crystal & space group & system & functional & result \\
\hline
LaCoAs & I41md & on the lattice of LaPtAs & r²SCAN & second-order elastic constant C$_{13}$ 30.98 GPa; second-order elastic constant C$_{33}$ 146.8 GPa; second-order elastic constant C$_{44}$ 42.22 GPa; largest atomic spin magnetic moment 1.577 Bohr magnetons; ν (Hill average) 0.213; polycrystalline P-wave velocity 4.377 km s⁻¹ \\
Zn$_{8}$In & I4/mmm, No. 139 & - & r²SCAN & mean atomic volume 15.6 Å³/atom \\
LaZn$_{2}$GaAl & Imm2, No. 44 & -0.5% biaxial strain parallel to (001) & PBEsol & mean atomic volume 19.1 Å³/atom \\
CuAlSe$_{2}$ (copper aluminum selenide) & P4$_{2}$/m, No. 84 & - & PBEsol+D3 & electron effective mass 0.53 mₑ \\